1. tetragonal Ti₉Co₈Sn₃C₆ (space group P4/mmm, No. 123): DFT (r2SCAN) bulk modulus 196 GPa
2. monoclinic TiSn₂O₄ (space group C2/m, No. 12): r2SCAN+rVV10 net moment 0.00 μB/atom
3. orthorhombic ZrMnOs (space group Imma, No. 74): DFT (r2SCAN) volume 16.3 Å³/atom
4. monoclinic CoGaSe₃ (space group C2/c, No. 15): r2SCAN+rVV10 energy of formation -0.44 eV/atom
5. monoclinic Fe₃Sb₂ (space group C2/m, No. 12): r2SCAN+rVV10 energy of formation 0.23 eV/atom
6. eta-Fe₅Si₃(10-11) surface: DFT (r2SCAN) work function 4.54 eV
7. orthorhombic CuSi₂N₃ (space group Imm2, No. 44): DFT (r2SCAN) bulk modulus 226 GPa
8. NaF3 (space group R-3m): GW (G0W0 from HSE06) calculated band gap 7.62 eV